Calculated properties

formula	symmetry	case	theory	remark	result
antipolar orthorhombic (Pbca) Hf0.5Zr0.5O2 with Be on 3.12% of the cation sites and compensating vacancies on 1.56% of the O sites	-	clamped to the polar phase's (001) plane at -2% biaxial strain, in its own lowest orientation, one quasi-random Zr16Hf15BeO63 cell	HSE06 on r2SCAN+rVV10 geometries	not checked against measurements	energy of the highest filled state with respect to the polar Pca2_1 film's, with the anions as the alignment reference -0.10 eV; anion-aligned conduction band edge, with the polar Pca21 film's conduction band edge as zero -0.06 eV
α-cristobalite SiO2(101) with a single-silanol density of 4.9 nm⁻²	-	band of the antisymmetric N-C stretch of CH3 bonded to N (mixed with the rock of CH3 bonded to N; the lower in wavenumber of 2 such; one mode per cell) at the reacting site after the step O-H* + SiMe2(NMe2)2 → O-SiMe(NMe2)2* + CH4, 1.6 nm² cell	PBEsol	not checked against measurements; the product may have lower forms; rough, from few k-points	in-plane IR intensity per cell (x + y) 38 km/mol
alpha-Al2O3	-	C_O–V_O, net spin 0 μB at charge +2 and 1 μB at charge +1, in a metastable form at charge +2	r2SCAN	-	offset ΔQ of the potential energy curve minima for charge states +2 and +1 3.82 amu^½ Å; peak atomic displacement for the +2/+1 charge-state pair 0.63 angstrom
polar orthorhombic (Pca21) HfO2 with Y on 6.25% of the cation sites and compensating vacancies on 1.56% of the O sites	-	(111) film at -3% biaxial strain, one quasi-random Hf30Y2O63 cell, uniform polarization reversal through the tetragonal structure	LDA	the same calculation in r2SCAN+rVV10 missed its lab check; real films switch at far lower fields	intrinsic coercive field for forward switching, from the steepest slope of the energy path 7.7 MV/cm; intrinsic Ec from the steepest slope of the path (backward) 7.6 MV/cm
Ta2N	P-31m, #162	C bound to the N vacancy, the lowest of the inequivalent N sites, C next to 6 Ta	r2SCAN	-	C Bader charge -1.98 e; C Bader volume 10.6 Å3
reaction MoO2I2* + H* → MoO2I* + HI* on Mo(321) precovered with 10.8 H per nm²	-	1.11 nm² cell	RPBE//rev-vdW-DF2	the layer rearranges into a higher form than its reference, and a lower one may exist; the path's real top is probably higher; only an estimate, as no saddle converged; the clean surface's value is doubtful	change in apparent activation energy relative to the clean surface, both measured from the gas phase 2.64 eV
surface step MoOCl4* + SiI3* → MoOCl3* + SiClI3* at Si-terminated MoSi2(10-11) in its hexagonal phase	-	-	rev-vdW-DF2	this method puts whole depositions too far uphill; the surface itself rearranges; an adsorbate has partly split	energy of reaction with all species adsorbed separately 0.62 eV
amorphous In-Zn oxide (In:Zn = 5:1)	-	O atom (bonded to 4 In at 2.19 to 2.25 Å), defect-free, quenched sample 7	r2SCAN	such values missed their lab check; a learned potential made the glass	¹⁷O quadrupolar coupling constant C_Q 1.80 MHz; quadrupolar asymmetry parameter ηQ 0.77